| compound | symmetry | method | V/N [Å^3/atom] |
|---|---|---|---|
| MgZnO2 | R-3m | r²SCAN | 9.5 |